First-principles data

HSE06 without dispersion (on r2SCAN+rVV10's structures) gives monoclinic ZnN2H4Te [P2_1, no. 4] (scheme: MBD-FI, parts: layers) an exfoliation energy in HSE06 without a dispersion term of 7.9 meV/Å².
DFT-r2SCAN gives monoclinic Ir32In15B32P [C2/m, no. 12] a formation energy of -0.21 eV/atom.